formula, case, functional, remark, result
anatase TiO2, "titanium vacancy defect (Vac_Ti), total magnetic moment 1 μB for q = -1 and 0 μB for q = -2, metastable configuration at q = -1", DFT-r2SCAN, "one charge is never the lowest (negative U); the host also self-traps holes; from an extrapolated curve; such barriers missed their lab check, and real ones can be far lower", "classical hole-capture energy barrier from the crossing of the configuration-coordinate curves, initial charge -2 0.02 eV; nonradiative hole capture barrier in the Marcus approximation, charge state -2 before capture 0.03 eV"
amorphous ternary oxide containing indium and gallium in a mole ratio of 2 to 1, "Ga atom (with a share of the trapped electrons; neighbours O at 1.86, 1.88 and 1.89 Å; nearest metal In at 2.86 Å; 1.56 Å from the defect) at an O vacancy (charge 0; the missing O was bonded to 2 In and 1 Ga; nearest metals Ga at 1.6 Å, In at 1.9 Å, In at 2.6 Å, Ga at 3.1 Å and In at 3.6 Å)", DFT-r2SCAN, not checked against measurements; a learned potential made the glass; with the core hole its sign may differ, initial-state Ga 1s binding energy relative to the average for gallium in the defect-free film 0.02 eV; initial-state ΔBE(Ga 1s) vs. the same atom without the defect 0.32 eV
gas-phase dissociation BCl2(iPr-amd)⁻ → BCl2 + iPr-amd⁻, "iPr-amd: N,N'-diisopropylacetamidinato", ωB97M-V//ωB97X-D3(BJ), not checked against measurements, 0 K dissociation energy 3.71 eV
"Si-H bond scission in SiH(NH2)2-H by HF2⁻ in aqueous solution, as a model of hydrogen-rich nitride or polysilazane", "1 M etchant, 3 more waters treated explicitly, associative channel", ωB97M-V/SMD//B3LYP-D4, this method missed its lab check, "E_rel(Int3) vs. separated reactants, bond broken, new group on the centre -54.2 kJ mol⁻¹; electronic energy change from the separated reactants to the fourth transition state (transfer of hydrogen) -46.5 kJ mol⁻¹; electronic energy of the product complex relative to the isolated reactants -163.3 kJ mol⁻¹"